Simulation summary

Compound  Space group  System  Functional  Remark  Result
rhombohedral PtNiF2  R-3m  -  HSE  -  density of states N(E) averaged over approximately EF ± 0.2 eV 0.134 states/eV per atom; near-EF spin polarization -14.16 %; maximum local spin moment 1.758 Bohr magnetons
Hf3RhCu2  -  (110)-oriented film, about 9 Å thick ({110} on the underlying cubic axes), with Au for the outermost Cu  vdW-DF3-opt1  -  density of states N(E) averaged over approximately EF ± 0.2 eV 0.894 states/eV per atom
tetragonal Ag4Cu  P4/nmm  -  GGA-PBEsol  -  density of states N(E) averaged over approximately EF ± 0.2 eV 0.287 states/eV per atom
cubic In3Sn(111) slab  Pm-3m  5.4 Å film  GGA-PBEsol  doubtful  density of states N(E) averaged over approximately EF ± 0.2 eV 0.428 states/eV per atom
Zr4NbN4  I4/m  (100) surface, 3.5 Å film  r²SCAN  -  density of states N(E) averaged over approximately EF ± 0.2 eV 0.755 states/eV per atom
monoclinic NbMo3S4Se4  Cm  two-dimensional crystal, 1 layer  HSE06+D3(BJ)  -  density of states N(E) averaged over approximately EF ± 0.2 eV 0.199 states/eV per atom
SrPd2Bi  Pna21  (010) surface, 9.7 Å film  MS1  -  density of states N(E) averaged over approximately EF ± 0.2 eV 0.511 states/eV per atom
tetragonal MgZr3Ti2  P4/mmm  -  r²SCAN+SOC  -  density of states N(E) averaged over approximately EF ± 0.2 eV 1.007 states/eV per atom
tetragonal TiPd4Ni3Ge4(001) slab  P-42m  6.4 Å film  r²SCAN  -  density of states N(E) averaged over approximately EF ± 0.2 eV 0.692 states/eV per atom; near-EF spin polarization 6.70 %; maximum local spin moment 0.241 Bohr magnetons
monoclinic PtPd2Ag6  C2/m  -  r²SCAN  doubtful  density of states N(E) averaged over approximately EF ± 0.2 eV 0.245 states/eV per atom
ThZn4  I4/mmm  (100) surface, 6.3 Å film  r²SCAN  -  density of states N(E) averaged over approximately EF ± 0.2 eV 0.859 states/eV per atom
tetragonal Zr6AuAg(100) slab  I4/mmm  4.5 Å film  GGA-PBEsol  -  density of states N(E) averaged over approximately EF ± 0.2 eV 1.292 states/eV per atom
orthorhombic MoPd5(010) slab  Cmmm  11.6 Å film  HSE  -  density of states N(E) averaged over approximately EF ± 0.2 eV 0.496 states/eV per atom
orthorhombic RuB  Immm  -  HSE  -  density of states N(E) averaged over approximately EF ± 0.2 eV 0.235 states/eV per atom; mean Fermi speed 7.855 10⁵ m/s
La3In2Ga  P-3m1  (10-10) surface, 18.8 Å film  LDA  -  density of states N(E) averaged over approximately EF ± 0.2 eV 0.713 states/eV per atom
tetragonal Ti4MoN4  I4/m  -  GGA-PBEsol  -  density of states N(E) averaged over approximately EF ± 0.2 eV 0.318 states/eV per atom; G_VRH 179.2 GPa; VRH Young's modulus 442.3 GPa; stiffness matrix element C11 560.5 GPa; stiffness matrix element C12 167.2 GPa; stiffness matrix element C13 114.1 GPa
TiNiAl6  C2/m  (010) surface, 3.9 Å film  GGA-PBEsol  -  density of states N(E) averaged over approximately EF ± 0.2 eV 0.721 states/eV per atom; near-EF spin polarization 20.30 %; maximum local spin moment 0.621 Bohr magnetons
tetragonal FePt4(110) slab  I4/m  4.3 Å film  r²SCAN  -  density of states N(E) averaged over approximately EF ± 0.2 eV 1.129 states/eV per atom; near-EF spin polarization -42.27 %; maximum local spin moment 3.475 Bohr magnetons
rhombohedral NiAgCu4Al2(11-20) slab  R3m  4.1 Å film  GGA-PBEsol  doubtful  density of states N(E) averaged over approximately EF ± 0.2 eV 0.406 states/eV per atom
cubic ScTiCo2(110) slab  Fm-3m  8.5 Å film  LDA  -  density of states N(E) averaged over approximately EF ± 0.2 eV 0.727 states/eV per atom; maximum local spin moment 0.002 Bohr magnetons
rhombohedral Mn3Ga4(10-11) slab  R-3m  10.6 Å film  r²SCAN+rVV10  -  density of states N(E) averaged over approximately EF ± 0.2 eV 0.487 states/eV per atom; near-EF spin polarization -25.67 %; maximum local spin moment 4.002 Bohr magnetons
Ru2ZnAl3  P4/mmm  -  HISS+SOC  -  density of states N(E) averaged over approximately EF ± 0.2 eV 0.189 states/eV per atom
rhombohedral MgNi4P2  R-3m  -  HSE  -  density of states N(E) averaged over approximately EF ± 0.2 eV 0.419 states/eV per atom
cubic PuRh3  Pm-3m  -  HSE03  -  density of states N(E) averaged over approximately EF ± 0.2 eV 1.798 states/eV per atom; mean Fermi speed 2.701 10⁵ m/s